Simulation summary

GeNb₃C₃Sn in Amm2
functional: HSE06 hybrid DFT
energy of formation: 0.37 eV per atom

Cd₄SSe₂Te in R3m
functional: r2SCAN meta-GGA
energy of formation: -0.59 eV per atom

CoPt₂Ni in P2/m
functional: DFT (PBEsol)
energy of formation: -0.02 eV per atom

Mg₃ZnTe₄ in P4̄3m
functional: r2SCAN meta-GGA
energy of formation: -0.92 eV per atom

Mg₂Zn₂SSe₃ in P3m1
functional: HSE06 hybrid DFT
energy of formation: -1.14 eV per atom

In₃Ga₂P₄As in Imm2
functional: DFT-LDA
remark: doubtful: it includes the strain energy of another functional's geometry
energy of formation: -0.25 eV per atom

Ca₂CdTe₃ in P3̄m1
functional: r2SCAN meta-GGA
energy of formation: -1.39 eV per atom

HgBe₅S₃Se₃ in P3m1
functional: r2SCAN meta-GGA
energy of formation: -0.85 eV per atom